Calculated properties

## amorphous 1:1:4 indium-gallium-zinc oxide, O atom (bonded to 1 In, 1 Ga and 1 Zn; to 1 In, 1 Ga and 2 Zn without the defect; 2.32 Å from the defect) at an O vacancy (charge +2; the missing O was bonded to 2 Ga and 1 Zn; nearest metals Zn at 2.6 Å, Ga at 3.0 Å, Zn at 3.1 Å, Ga at 3.1 Å and In at 3.1 Å)
DFT-r2SCAN results
remark: not checked against measurements; a learned potential made the glass; includes a lasting rearrangement of the glass; without the cell's charged background, about 0.2 eV higher per unit of positive charge; with the core hole its sign may differ
O 1s binding energy shift without final-state effects, relative to the O average in the defect-free film: 0.14 eV
O 1s BE shift (initial state only, same atom, defective minus pristine): -0.03 eV

## a-InGaZnO$_4$ at a low density of 5.53 g/cm³, O atom (bonded to 1 In, 1 Ga and 2 Zn; 3.24 Å from the defect) at interstitial H (charge +1; as a hydroxyl; nearest metals Zn at 2.5 Å, Ga at 2.7 Å, In at 2.8 Å, Zn at 2.9 Å and Zn at 3.0 Å)
DFT-r2SCAN results
remark: not checked against measurements; a learned potential made the glass; without the cell's charged background, about 0.2 eV higher per unit of positive charge; with the core hole its sign may differ
O 1s binding energy shift without final-state effects, relative to the O average in the defect-free film: -0.02 eV
O 1s BE shift (initial state only, same atom, defective minus pristine): 0.00 eV

## amorphous 3:2:1 indium-gallium-zinc oxide, O atom (bonded to 1 In, 1 Ga and 1 Zn; 3.90 Å from the defect) at interstitial H (charge -1; as H on metal; nearest metals In at 1.9 Å, In at 1.9 Å, Zn at 2.7 Å, In at 3.2 Å and In at 3.3 Å)
DFT-r2SCAN results
remark: not checked against measurements; a learned potential made the glass; usually not the lowest form at this charge; without the cell's charged background, about 0.2 eV higher per unit of positive charge; with the core hole its sign may differ
O 1s binding energy shift without final-state effects, relative to the O average in the defect-free film: 0.12 eV
O 1s BE shift (initial state only, same atom, defective minus pristine): -0.11 eV

## amorphous In-Zn oxide (In:Zn = 1:3), O atom (bonded to 2 In and 2 Zn; 3.92 Å from the defect) at an O vacancy holding one H (charge -1; as H on metal; the missing O was bonded to 1 In and 3 Zn; nearest metals Zn at 1.5 Å, Zn at 2.0 Å, Zn at 2.1 Å, In at 2.1 Å and In at 3.5 Å)
DFT-r2SCAN results
remark: not checked against measurements; a learned potential made the glass; it may ionize in a larger cell; metals trap two of the electrons, and in HSE06 such forms are almost never as stable as charge +1; without the cell's charged background, about 0.2 eV higher per unit of positive charge; with the core hole its sign may differ
O 1s binding energy shift without final-state effects, relative to the O average in the defect-free film: 0.14 eV
O 1s BE shift (initial state only, same atom, defective minus pristine): -0.26 eV